Simulation summary

HP-clinoenstatite magnesium metasilicate, strained +5.4% in shear between [001] and [010]; GGA-PBEsol; calculated band gap 4.52 eV; vs experimental value: unstrained MgSiO3 (enstatite, Pbca): band gap 8.8 eV (300 K, normal-incidence specular reflectance)
orthorhombic aluminium niobate [P21212], ε_biax = -0.5% in the (100) plane; GGA-PBEsol; calculated band gap 2.27 eV
InBi4Se7 [P-3m1], +2% biaxial strain in the (0001) plane; HSE06+D3(BJ); calculated band gap 0.00 eV
monoclinic nickel gold silver antimonide Ni2AuAgSb4 [P2/m]; r²SCAN; calculated band gap 0.00 eV
monoclinic Ti5Cr3C2N2 [C2], lattice parameters set to Ti5Mo3C2N2 values; HSE (remark: doubtful); calculated band gap 0.00 eV
tetragonal MnRu2PdCo2 intermetallic [P4mm]; HSE (remark: not the ground state); calculated band gap 0.00 eV
rhombohedral Al8PAs5Sb2 [R3m], ε_biax = -0.5% in the (11-20) plane; HSE; calculated band gap 1.07 eV
monoclinic thallium strontium zinc sulfide Tl2SrZn2S4 [C2/m]; RS-DDH; calculated band gap 2.80 eV
monoclinic CdLaCuAsP [Cm]; HSEsol; calculated band gap 0.50 eV
tetragonal LiO2Br [P42/ncm], ε_biax = -2.4% in the (001) plane; HSE06+D3; calculated band gap 3.06 eV
trigonal AsS2 [P-3m1]; r²SCAN; calculated band gap 0.00 eV
monoclinic NbHf2Te3SSe2 [Cm]; PBEsol+DMFT; calculated band gap 0.00 eV
Hg5ZnS2Te4 [P3m1], +2% uniaxial strain along [1-100]; SOGGA; calculated band gap 0.00 eV
monoclinic TiRh2Al5 intermetallic [Cm]; HSE; calculated band gap 0.00 eV
Ca2Pd3As [R-3m]; DFT-LDA; calculated band gap 0.00 eV
Na2ScBiSe2S2 [P2/m], +0.5% biaxial strain in the (001) plane; HSE; calculated band gap 2.41 eV
BiNS2F6 [Cmmm], +1.5% shear strain between [100] and [010]; EV93; calculated band gap 2.24 eV
tetragonal carbon dioxide [P42/mnm]; HSE06+D3; calculated band gap 8.32 eV
tetragonal potassium gallium telluride KGaTe2 [I-42d], lattice parameters set to AgGaTe2 values; HSE; calculated band gap 2.84 eV
trigonal BScN2 [P-3m1]; r²SCANh; calculated band gap 1.06 eV
orthorhombic potassium copper titanium selenide K2Cu2TiSe4 [C222]; HSE; calculated band gap 2.27 eV
Ga2InNAs2 [P3m1]; vdW-DF2; calculated band gap 0.00 eV
rhombohedral Mg2Cu3SbO6 [R-3c], ε_biax = -2.4% in the (10-10) plane; N12-SX; calculated band gap 2.72 eV
HfZrNi2Au [Cmmm], +2% biaxial strain in the (001) plane; GGA-PBEsol; calculated band gap 0.00 eV